DFT results

1. ilmenite SnCdO3, Bi_Cd, substituted fraction x = 1/8: DFT (PBEsol) calculated largest Eg near the Fermi energy 1.277 eV, calculated energy gap between occupied and unoccupied states 0.000 eV; vs observed: undoped SnCdO3 (ilmenite, R-3): band gap = 3.07 eV
2. orthorhombic Ti5C4O(001) surface (Immm, orthorhombic), 15.2 Å thick: HSE06 hybrid DFT (remark: doubtful: it includes the strain energy of another functional's geometry) γ_surf 3.66 J/m^2
3. tetragonal intermetallic Ta2MoPd (P4/mmm, tetragonal), vanadium replacing molybdenum, substituted fraction x = 1/8: DFT (PBEsol) density of states within about 0.4 eV of the Fermi energy 0.828 states/eV per atom
4. tetragonal intermetallic Rh2NiZn4 (I4/mmm, tetragonal), Au_Zn, substituted fraction x = 1/16: r2SCAN meta-GGA unit-cell edge length a 5.758 Å, lattice constant c 6.048 Å, average bond length at the dopant site (6 nearest neighbors) 2.631 Å, relative change in mean atomic volume 1.309 %